Computed values

Crystal, System, Theory, Remark, Electron affinity [eV]
Bi2SeTe2, "two-dimensional structure, two layers, parallel, Te over Bi", PBE+D3(BJ), -, 4.5
InS, "sheet, two layers, parallel, S over S", PBEsol+D3(BJ), -, 4.7
WSeTe, two-dimensional structure, PBE+D3(BJ), doubtful, 3.8
GaInS2, two-dimensional structure, PBE+D3, doubtful, 4.3
PbBr2, "two-dimensional structure, two layers, turned 180°, Br over Pb", HSE06@PBE, -, 4.0
Bi2Te2S, two-dimensional structure, rVV10, -, 4.6
ZrSSe, two-dimensional structure, r2SCAN+rVV10, doubtful, 5.2
TiSe2, two-dimensional structure, PBE, -, 5.6
MoS2, "two-dimensional structure, two layers, parallel, S over S", HSEsol, -, 4.0
InSe, "two-dimensional structure, two layers, parallel, Se over a hollow", HSEsol, -, 4.4
WTe2, "two-dimensional structure, two layers, parallel, Te over a hollow", r2SCAN, doubtful, 3.6
PtS2, "two-dimensional structure, two layers, turned 180°, S over a deeper S", HSE06, doubtful, 4.5
SnS2, "two-dimensional structure, two layers, parallel, S over S", LDA, -, 5.6
Ga2SeS, "two-dimensional structure, two layers, parallel, S over Ga", HSE06@PBE, doubtful, 3.4
Bi2Se2Te, "sheet, two layers, parallel, Se over Bi", PBE+rVV10L, -, 4.8
GeBiSbS4, two-dimensional structure, LDA, doubtful, 6.3